Simulation summary

Zr16.67Si16.67O66.67 glass, Ta_Zr defect
functional: hybrid DFT (HSE06)
remark: this method failed its lab check; a learned potential made the glass
standard deviation of the thermodynamic transition level ε(+1/0) with respect to the VBM, over sites: 0.16 eV
standard deviation of the thermodynamic transition level ε(0/-1) with respect to the VBM, over sites: 0.19 eV

Ge5Te76Se19 glass
functional: r2SCAN+rVV10
remark: a learned potential made the glass; this method failed its lab check; its conductivities tend to be low
thermal conductivity at 100 K from Allen-Feldman theory: 0.131 W/mK
thermal conductivity at 150 K from Allen-Feldman theory: 0.135 W/mK
thermal conductivity at 200 K from Allen-Feldman theory: 0.136 W/mK
thermal conductivity at 250 K from Allen-Feldman theory: 0.137 W/mK
thermal conductivity at 400 K from Allen-Feldman theory: 0.138 W/mK
thermal conductivity at 500 K from Allen-Feldman theory: 0.138 W/mK

non-crystalline Co57Ta18P25
functional: DFT (r2SCAN)
remark: a learned potential made the glass; this method failed its lab check
lattice component of the thermal conductivity at 300 K: 0.58 W/mK

Ga11Ge16Sb12Se61 glass
functional: a learned potential
mass density: 4.652 g/cc
total atomic number density: 34.133 atoms/nm³
⟨CN⟩: 2.832

Hf0.74Al0.18La0.08O1.247N0.416 glass
functional: r2SCAN+rVV10
remark: a learned potential made the glass; this method failed its lab check; its conductivities tend to be low
thermal conductivity at 100 K from Allen-Feldman theory: 0.373 W/mK
thermal conductivity at 150 K from Allen-Feldman theory: 0.512 W/mK
thermal conductivity at 200 K from Allen-Feldman theory: 0.623 W/mK
thermal conductivity at 250 K from Allen-Feldman theory: 0.706 W/mK
thermal conductivity at 400 K from Allen-Feldman theory: 0.844 W/mK
thermal conductivity at 500 K from Allen-Feldman theory: 0.887 W/mK

Hf33.33O66.67 glass, S_Hf defect, site-to-site average
functional: hybrid DFT (HSE06)
remark: this method missed its lab check; a learned potential made the glass; only 3 of 6 sites gave a value
ε_vert(0→+1) − E_VBM: 0.23 eV
unrelaxed charge transition level, energy below E_CBM, 0 → +1 in the 0 geometry: 5.31 eV

amorphous SrTiO3, interstitial O, mean over sites
functional: hybrid DFT (HSE06)
remark: this method failed its lab check; a learned potential made the glass
transition level (0/2-) above E_v: 2.01 eV
transition level (0/2-) below E_c: 2.79 eV

60.3SiO2·33.9MgO·5.8Sc2O3 glass
functional: DFT (r2SCAN)
remark: a learned potential made the glass
ΔE_form: -3.003 eV/atom

56.8HfO2·23.5Al2O3·19.8SiO2 glass
functional: r2SCAN with HSE06's shift
remark: a learned potential made the glass
calculated E_g (Tauc): 5.738 eV
refractive index at a wavelength of 633 nm: 1.878

Te33.33O66.67 glass, Li_i defect
functional: hybrid DFT (HSE06)
remark: this method failed its lab check; a learned potential made the glass; the carrier often lies away from the defect
standard deviation of the thermodynamic transition level ε(+1/0) with respect to the VBM, over sites: 0.26 eV

amorphous Y54Hf34Ti12 oxide
functional: r2SCAN+rVV10
remark: a learned potential made the glass
glass-limit thermal conductivity at 300 K from Cahill's formula: 0.95 W/mK
high-T Cahill-Watson-Pohl minimum thermal conductivity: 1.1 W/mK
longitudinal sound velocity v_l: 5.29 km/s
transverse sound velocity: 2.72 km/s

37.9Al2O3·55.2GeO2·6.9SiO2 glass
functional: r2SCAN+rVV10
remark: a learned potential made the glass
high-frequency relative permittivity (ε_∞): 2.93
static dielectric constant: 9.06

67ZrO2·21TiO2·12HfO2 glass
functional: r2SCAN+rVV10
remark: a learned potential made the glass
high-frequency relative permittivity (ε_∞): 4.81
static dielectric constant: 24.6

Si0.52Al0.48O1.369N0.261 glass
functional: r2SCAN+rVV10
remark: a learned potential made the glass; this method failed its lab check; its conductivities tend to be low
thermal conductivity at 100 K from Allen-Feldman theory: 0.480 W/mK
thermal conductivity at 150 K from Allen-Feldman theory: 0.727 W/mK
thermal conductivity at 200 K from Allen-Feldman theory: 0.911 W/mK
thermal conductivity at 250 K from Allen-Feldman theory: 1.05 W/mK
thermal conductivity at 400 K from Allen-Feldman theory: 1.28 W/mK
thermal conductivity at 500 K from Allen-Feldman theory: 1.36 W/mK

Zr0.58Hf0.3La0.12O1.248N0.461 glass
functional: r2SCAN+rVV10
remark: a learned potential made the glass
mass density: 6.845 g/cc
elastic modulus: 138.533 GPa
average number of nearest neighbors per cation: 6.219
bond length averaged over all bonds: 2.198 Å
per-atom formation energy: -3.106 eV/atom

Si0.68Ca0.32O0.547N0.755 glass
functional: r2SCAN+rVV10
remark: a learned potential made the glass
isochoric specific heat capacity from harmonic phonons at 500 K: 0.909 J g⁻¹ K⁻¹
isochoric specific heat capacity from harmonic phonons at 600 K: 0.963 J g⁻¹ K⁻¹